DFT results

formula	system	functional	remark	result
amorphous mixed oxide of indium, gallium and zinc in the atomic proportions 2:1:3	Zn atom (bonded to 4 O and 1 H; to 4 O without the defect; 1.97 Å from the defect) at an O vacancy with one H 2.2 Å away (charge -1; as H on metal; the missing O was bonded to 1 Ga and 2 Zn; the metals nearest to the vacant site are In at 1.6 Å, In at 1.8 Å, Ga at 2.5 Å, Zn at 2.6 Å and Zn at 3.2 Å)	HSE06 on r²SCAN geometries	such values missed their lab check; a learned potential made the glass; the structure isn't a minimum in HSE06; metals trap two of the electrons, and in HSE06 such forms are almost never as stable as charge +1; includes a lasting rearrangement of the glass	quadrupole coupling C_Q of ⁶⁷Zn 14.2 MHz
indium zinc oxide (amorphous, 1 In per 2 Zn)	Zn atom (bonded to 4 O; 3.77 Å from the defect) at two interstitial H from a split H2 (charge 0; as one H on metal and a hydroxyl; the metals nearest to either H are Zn at 1.6 Å, Zn at 2.4 Å, Zn at 2.4 Å, Zn at 2.5 Å and In at 2.6 Å)	HSE06 on r²SCAN geometries	such values missed their lab check; a learned potential made the glass	quadrupole coupling C_Q of ⁶⁷Zn 16.5 MHz
amorphous mixed oxide of indium, gallium and zinc in the atomic proportions 1:3:6	Zn atom (bonded to 4 O; 3.53 Å from the defect) at an O vacancy holding one H (charge +1; as H on metal; the missing O was bonded to 2 Ga and 2 Zn; nearest metals Zn at 1.8 Å, Ga at 1.9 Å, Ga at 2.4 Å, Zn at 2.4 Å and Ga at 3.5 Å)	r²SCAN	such values missed their lab check; a learned potential made the glass	quadrupole coupling C_Q of ⁶⁷Zn 15.0 MHz; field-gradient asymmetry η 0.88
amorphous Ga-Zn oxide (Ga:Zn = 2:1)	Zn atom (bonded to 4 O at 1.91 to 2.13 Å), defect-free, quenched sample 6	LAK on r²SCAN geometries	such values missed their lab check; a learned potential made the glass; the sign means little, as η is near 1	quadrupole coupling C_Q of ⁶⁷Zn 33.8 MHz